Formula  System  Functional  Remark  Built-in voltage V$_{bi}$ (top minus bottom electron barrier, D = 0) [V]
zero-bias MIM junction of FE Hf$_{0.5}$Zr$_{0.5}$O$_2$(001) (Pca2_1) with W(110) on both sides  8 cation planes thick, ordered alloy, bcc W strained to fit the film, abrupt single-domain model, polarization relative to cubic fluorite, Mo replacing the metal in the top electrode's first plane  RPBE on r2SCAN+rVV10 geometries  not checked against measurements; such voltages were far off in lab checks, mostly with the wrong sign  -0.14
a shorted capacitor of polar (Pca21) ZrO2 (001) between Ti-ended TiN(111) electrodes  8 cation planes thick, rock-salt TiN strained to fit the film, abrupt single-domain model, polarization counted from cubic fluorite, with 1/2 O removed for each outermost cation at its top interface  r2SCAN+rVV10  not checked against measurements; a band edge is near the Fermi level in r2SCAN+rVV10, so carriers may spill into the film; electrons in the film probably pin an interface's barrier; such voltages were far off in lab checks, mostly with the wrong sign  -0.23
a shorted capacitor of polar (Pca21) Hf0.5Zr0.5O2 (001) between Ta-ended TaN(111) electrodes  8 cation planes thick, ordered alloy, rock-salt TaN strained to fit the film, abrupt single-domain model, polarization counted from cubic fluorite, with 1/2 O removed for each outermost cation at its top interface  PBEsol on r2SCAN+rVV10 geometries  not checked against measurements; an electrode reconstructed; such voltages were far off in lab checks, mostly with the wrong sign  -0.41
a shorted capacitor of wurtzite AlN (0001) between Ru(0001) electrodes  8 cation planes thick, hcp Ru strained to fit the film, abrupt single-domain model, with 1/3 H added for each outermost cation at its top interface  LDA on r2SCAN+rVV10 geometries  not checked against measurements; sensitive to the k-mesh; such voltages were far off in lab checks, mostly with the wrong sign  -0.01
TiN/o-HfO$_2$/TiN stack in short circuit ((001)-oriented Pca2_1 film, Ti-terminated (111) electrodes)  8 cation planes thick, rock-salt TiN strained to fit the film, abrupt single-domain model, polarization counted from cubic fluorite, with 1/2 O removed and 1/2 N added for each outermost cation at its top interface  PBEsol on r2SCAN+rVV10 geometries  not checked against measurements; a band edge is near the Fermi level in r2SCAN+rVV10, so carriers may spill into the film; electrons in the film probably pin an interface's barrier; such voltages were far off in lab checks, mostly with the wrong sign  -0.19
zero-bias MIM junction of FE HfO$_2$(111) (Pca2_1) with Ru(0001) on both sides  6 cation planes thick, hcp Ru strained to fit the film, abrupt single-domain model, polarization counted from cubic fluorite, with 1/2 F added for each outermost cation at its top interface  TASK on r2SCAN+rVV10 geometries  not checked against measurements; such voltages were far off in lab checks, mostly with the wrong sign  0.17
zero-bias MIM junction of FE Hf$_{0.5}$Zr$_{0.5}$O$_2$(111) (Pca2_1) with Ru(0001) on both sides  6 cation planes thick, ordered alloy, hcp Ru strained to fit the film, single domain, polarization counted from cubic fluorite, with Ga in place of all the outermost cations and 1/2 O removed for each outermost cation at its top interface  PBEsol on r2SCAN+rVV10 geometries  not checked against measurements; an interface reacted; such voltages were far off in lab checks, mostly with the wrong sign  0.42
TiN/o-Hf$_{0.5}$Zr$_{0.5}$O$_2$/TiN stack in short circuit ((001)-oriented Pca2_1 film, Ti-terminated (111) electrodes)  8 cation planes thick, ordered alloy, rock-salt TiN strained to fit the film, abrupt single-domain model, polarization counted from cubic fluorite, with 1/2 O removed for each outermost cation at its top interface  TASK on r2SCAN+rVV10 geometries  not checked against measurements; such voltages were far off in lab checks, mostly with the wrong sign  0.14
shorted capacitor of wurtzite Al$_{0.67}$Sc$_{0.33}$N (0001) on Pt(111) and under Pd(111)  8 cation planes thick, ordered alloy with zigzag chains of the rarer cation, fcc Pt and fcc Pd strained to fit the film, abrupt single-domain model  RPBE on r2SCAN+rVV10 geometries  not checked against measurements; such voltages were far off in lab checks, mostly with the wrong sign  -0.05